- monoclinic HfO<sub>2</sub>(-111) hydroxylated to 2.3 bridged and 2.3 terminal OH groups/nm², F atom (bonded to Hf of the surface; accepting an H bond from O) of reacted HF (split into F (on Hf) and H (on O)), adsorbed at a surface density of 0.76 × 10¹⁴ per cm²: r2SCAN on r2SCAN+rVV10 geometries (remark: other products may be lower) Bader charge on F in the ground state -0.77 e, Bader charge of F with the core hole (hole charge included) 0.00 e, change in adsorbate Bader electron population from the ground state to the core-hole state (overestimates electron transfer) 0.23
- hydroxylated α-cristobalite SiO<sub>2</sub>(101) (single silanols, 4.9 OH/nm²), F atom (bonded to Si; accepting an H bond from O; one of 2 alike) of intact adsorbed SiF2, adsorbed at a surface density of 0.61 × 10¹⁴ per cm²: r2SCAN on r2SCAN+rVV10 geometries (remark: at best metastable, as a reacted form is lower) Bader charge on F in the ground state -0.87 e, Bader charge of F with the core hole (hole charge included) -0.06 e, change in adsorbate Bader electron population from the ground state to the core-hole state (overestimates electron transfer) 0.09